an O vacancy with added H near the interface of amorphous ZrO2 on amorphous Al2O3, 1.8 Å into the amorphous ZrO2 from interface 1 / HISS (remark: one site in one model; a metastable level in HSE06; the passivant doesn't stay bonded at the defect; its depth differs with its charge; the same calculation in HSE06 missed its lab check) / thermodynamic charge-state transition energy (+3/+2) measured from the valence band top of amorphous ZrO2: 4.83 eV / thermodynamic charge-state transition energy (+2/+1) measured from the valence band top of amorphous ZrO2: 2.12 eV